YSc4N5 (I4/mmm, tetragonal), (110) face, 4.6 Å thick film / PET-OMAD-S (machine-learned potential) / E_surf: 1.18 J m-2
Al (aluminium) / DFT-PBEsol / electronic density of states near the Fermi level (within about 0.2 eV): 0.391 states/eV per atom / ⟨vF⟩: 14.97 10⁵ m/s